DFT results

Calculations on Sn3Pb2Si [P3m1] with DFT (PBEsol) yield a calculated band gap of 0.0 eV.

Calculations on orthorhombic NbSi3C2Ge2 [Amm2] with GFN1-xTB (tight binding) (remark: doubtful: it relaxed to a cell whose proportions differ from the given one's by over 8%) yield a θ_D^el of 364.3 K.